compound	case	method	result
HfO₂:Nd (Pca2₁, 6.25% cation-site substitution, 1.56% of O sites vacant for charge balance)	in-plane cell vectors of the polar phase's (001) plane scaled by -2% biaxial strain, own orientation of lowest energy, one special quasi-random Hf₃₀Nd₂O₆₃ cell	r²SCAN+rVV10	effective coordination number of Nd 6.4; mean bond length of Nd 2.343 Å; effective coordination number of Hf 6.6; mean bond length of Hf 2.127 Å; effective coordination number of O 3.3; mean bond length of O 2.132 Å
ZrO₂:Nd (Pca2₁, 6.25% cation-site substitution, 1.56% of O sites vacant for charge balance)	(111) film, in-plane biaxial strain -2%, a single quasi-random Zr₃₀Nd₂O₆₃ configuration	r²SCAN+rVV10	effective coordination number of Nd 6.9; mean bond length of Nd 2.360 Å; effective coordination number of Zr 6.6; mean bond length of Zr 2.130 Å; effective coordination number of O 3.3; mean bond length of O 2.135 Å